| Formula | Space group | Method | Shear modulus G [GPa] | Young's modulus [GPa] |
|---|---|---|---|---|
| Sc5Ga2Sb | I4/mcm | r2SCAN+rVV10 | 45 | 114 |
| triclinic Er2 O9 Se3 | P-1, #2 | r2SCAN | 28 | 69 |
| pyrite-type CdS2 | Pa-3 | r2SCAN+rVV10 | 28 | 73 |
| Tm2V2O7 pyrochlore | - | r2SCAN | 103 | 266 |
| triclinic Cu1 I3 | P-1, #2 | r2SCAN+rVV10 | 9 | 23 |
| tetragonal Ag3 Al1 Mg1 | P4/mmm, #123 | r2SCAN | 30 | 81 |
| CoCd3Zn4Sn8Sb16 | I-4 | r2SCAN+rVV10 | 24 | 61 |
| hexagonal B2 Gd1 | P6/mmm, #191 | r2SCAN | 122 | 287 |
| orthorhombic O2 Pb1 | Pnma, #62 | r2SCAN | 41 | 110 |
| trigonal Ba1 Co1 La8 O26 Si6 | P3, #143 | r2SCAN | 47 | 124 |
| cubic Ta3 W5 | Im-3m, #229 | r2SCAN | 103 | 274 |
| triclinic Al7 In1 La7 Mg1 O24 | P1, #1 | r2SCAN | 96 | 245 |
| tetragonal Dy1 O4 V1 | I41/amd, #141 | r2SCAN+rVV10 | 55 | 147 |
| hexagonal C1 Sb3 Zr5 | P63/mcm, #193 | r2SCAN | 67 | 171 |
| rhombohedral O12 Sc6 Se1 | R-3, #148 | r2SCAN | 87 | 225 |
| tetragonal Ag4 Cd8 La1 | I4/mmm, #139 | r2SCAN+rVV10 | 23 | 62 |